| Crystal | Case | Theory | Remark | Core-level C 1s binding-energy shift (relative to C bonded to 3 H and C in gaseous Hf(MeCp)2Me(OMe)) [eV] |
|---|---|---|---|---|
| α-cristobalite SiO2(101) with 4.9 single silanols per nm² | C atom (in C12H15HfO; bonded to 3 H and C; one of 2 alike) of the adsorbed product of the step O-Hf(MeCp)2(OMe)* + H2O → O-Hf(MeCp)2(OH)* + MeOH (earlier: Hf(MeCp)2Me(OMe) binds at O-H and loses Me as CH4), coverage 0.61 per nm² | HSE06 ΔSCF on r2SCAN+rVV10 geometries | not checked against measurements; the product may have lower forms | 0.21 |